DFT results

We ran MACE-MPA-0 (machine-learned potential) on SnGe$_4$Se$_5$ (No. 12) and found that its enthalpy of formation is -0.26 eV per atom.

When Zn$_2$Hg$_4$MgTe$_7$ (No. 44) is calculated with MACE-MPA-0 (machine-learned potential), the enthalpy of formation is -0.36 eV per atom.

We ran PET-MAD-S 1.6 (machine-learned potential) on Sn$_2$Mg$_4$S$_3$Te$_3$ (No. 156) and found that its enthalpy of formation is -0.95 eV per atom.

When Cu$_2$AuAsSe$_4$ (No. 111) is calculated with AM05, the enthalpy of formation is 0.13 eV per atom.

We ran vdW-DF-cx on CdGe3Zn2O6 (Cmm2) (remark: doubtful: it includes the strain energy of another functional's geometry) and found that its enthalpy of formation is -1.03 eV per atom.

When ScNaSSe (No. 160) is calculated with r²SCAN, the enthalpy of formation is -1.94 eV per atom.

We ran RPA@r2SCAN on InAsS4 (I-4) (remark: doubtful: it includes the strain energy of another functional's geometry) and found that its enthalpy of formation is -0.43 eV per atom.

We ran PET-MAD-S 1.6 (machine-learned potential) on TaWSe$_4$ (No. 35) (remark: doubtful: it includes the strain energy of another functional's geometry) and found that its enthalpy of formation is -0.78 eV per atom.